Calculated properties

Crystal	Case	Theory	Result
gas-phase abstraction Ru(cymene)(tmm) + OH → Ru(cyclo[C(CH(CH3)2)CHCHC(CH2)CHCH])(tmm) + H2O	cymene: p-cymene, tmm: trimethylenemethane	ωB97X-D3(BJ)	Hirshfeld charge on the Ru in the first product 0.35 e; O-H distance (new bond in the second product) 0.96 Å; O-H Mayer bond order (new bond in the second product) 1.00; Hirshfeld charge on the O in the second product -0.33 e
gas-phase abstraction Ru(chd)(CO)3 + CH3 → Ru(cyclo[CH2CHCHCHCHCH])(CO)3 + CH4	chd: 1,3-cyclohexadiene	ωB97X-D3(BJ)	Hirshfeld charge on the Ru in the first product 0.27 e; C-H distance (new bond in the second product) 1.10 Å; C-H Mayer bond order (new bond in the second product) 1.00; Hirshfeld charge on the C in the second product -0.17 e
gas-phase abstraction Ru(chd)(CO)3 + OH → Ru(cyclo[CH2CHCHCHCHCH])(CO)3 + H2O	chd: 1,3-cyclohexadiene	ωB97X-D3(BJ)	Hirshfeld charge on the Ru in the first product 0.27 e; O-H distance (new bond in the second product) 0.96 Å; O-H Mayer bond order (new bond in the second product) 1.00; Hirshfeld charge on the O in the second product -0.33 e
the gas-phase abstraction Ru(C2H5)Cp(CO)2 + H → Ru(C2H4)Cp(CO)2 + H2	-	ωB97X-D3(BJ)	Hirshfeld charge on the Ru in the first product 0.32 e; H-H distance (new bond in the second product) 0.76 Å; H-H Mayer bond order (new bond in the second product) 1.00
gas-phase abstraction Ru(EtCp)2 + OH → Ru(cyclo[C(CH2CH2)CHCHCHCH])(EtCp) + H2O	-	ωB97X-D3(BJ)	Hirshfeld charge on the Ru in the first product 0.29 e; O-H distance (new bond in the second product) 0.96 Å; O-H Mayer bond order (new bond in the second product) 1.00; Hirshfeld charge on the O in the second product -0.33 e
gas-phase abstraction Ru(C2H5)Cp(CO)2 + CH3 → Ru(CH3CH)Cp(CO)2 + CH4	-	ωB97X-D3(BJ)	Hirshfeld charge on the Ru in the first product 0.33 e; C-H distance (new bond in the second product) 1.10 Å; C-H Mayer bond order (new bond in the second product) 1.00; Hirshfeld charge on the C in the second product -0.17 e
the gas-phase abstraction Ru(CH2CHCHCH2)(PhEt) + CH3 → Ru(cyclo[C(CH2CH2)CHCHCHCHCH])(CH2CHCHCH2) + CH4	PhEt: ethylbenzene	ωB97X-D3(BJ)	Hirshfeld charge on the Ru in the first product 0.32 e; C-H distance (new bond in the second product) 1.10 Å; C-H Mayer bond order (new bond in the second product) 1.00; Hirshfeld charge on the C in the second product -0.17 e